{"formula": "lanthanum iron silicide (LaFeSi2)", "sg": "Cmcm", "case": "(001) face, 4.0 Å film", "xc": "HSE12s", "density of electronic states g(E) within roughly 0.2 eV on either side of the Fermi level [states/eV per atom]": 0.323, "spin polarization near EF [%]": 16.62, "largest local magnetic moment (spin contribution) [μ_B]": 2.943}
{"formula": "ordered Mg0.5Zn0.5S0.75Te0.25", "sg": "Cm", "xc": "DFT (PBEsol)", "polycrystalline shear modulus in the Voigt-Reuss-Hill approximation [GPa]": 21.55, "Young's modulus E in the Hill approximation [GPa]": 57.59, "Hill-averaged Poisson ratio": 0.336, "polycrystalline P-wave velocity [km/s]": 4.887, "transverse wave speed cT in a polycrystalline solid [km/s]": 2.430}
{"formula": "TaNb2O6", "sg": "P42/mnm", "xc": "r2SCAN+D3(BJ)", "cell volume per atom [A^3/atom]": 11.8}
{"formula": "CdFRaSb", "sg": "P4/nmm", "case": "neutral radium-on-cadmium antisite defect (Ra_Cd), 32-atom cell", "xc": "DFT (r2SCAN)", "average nearest-neighbor outward relaxation at the defect site [Å]": 0.193, "max. displacement of host atoms [Å]": 0.264}
{"formula": "calcium tin cadmium oxide (CaSnCd2O4)", "sg": "Pmm2", "xc": "DFT (PBEsol)", "hole effective mass (harmonic mean over directions) [m_0]": 1.401, "maximum zone-centre phonon frequency ω_max of the modelled cell [cm-1]": 518.6}
{"formula": "Co-Al-W compound Co8Al7W", "sg": "Fd-3m", "case": "far pair", "xc": "CHGNet 0.3.0 (machine-learned potential)", "defect–defect interaction energy (negative if attractive) [eV]": -0.009}
{"formula": "Ga2STe2", "sg": "Imm2", "case": "(100) face, 10.3 Å film", "xc": "DFT (LDA)", "E_vac − E_CBM [eV]": 4.01}
{"formula": "Al6As2PSb3", "sg": "Cm", "xc": "DFT (r2SCAN)", "cell volume per atom [A^3/atom]": 25.6}
{"formula": "AlC2STi4", "sg": "P-6m2", "xc": "hybrid DFT (HSE06)", "remark": "doubtful: it includes the strain energy of another functional's geometry", "formation energy [eV per atom]": -1.14}
{"formula": "Cr-Ir compound CrIr3", "sg": "P6_3/mmc", "case": "neutral iridium-on-chromium antisite defect (Ir_Cr), 24-atom cell", "xc": "DFT (r2SCAN)", "average nearest-neighbor outward relaxation at the defect site [Å]": 0.011, "max. displacement of host atoms [Å]": 0.029}
{"formula": "Mg2NiAg", "sg": "P4/mmm", "case": "neutral Ag-on-Ni antisite, 32-atom cell", "xc": "HISS", "density of electronic states g(E) within roughly 0.4 eV on either side of the Fermi level [states/eV per atom]": 0.300}
{"formula": "Au-Pb compound AuPb3", "sg": "I-42m", "case": "(110) face, 8.5 Å film", "xc": "DFT (PBEsol)", "average distance from each atom to its closest neighbor [Å]": 2.965, "slab thickness between the outermost nuclei [Å]": 6.425, "shortest interatomic contact [Å]": 2.925}